DFT results

Compound	Symmetry	System	Method	Remark	Common logarithm of the equilibrium pair formation constant at 100 °C (pairs over the product of unbound solutes, each normalised per host atom, at infinite dilution)	Common logarithm of the equilibrium pair formation constant at 400 °C (pairs over the product of unbound solutes, each normalised per host atom, at infinite dilution)
Mo	Im-3m	Cu_Mo-C_i pair, supercell, N_sites = 108	r²SCAN	not checked against measurements; the interaction reaches far, so further shells and periodic images may matter; only an order of magnitude, with no vibrational entropy	11.3	6.4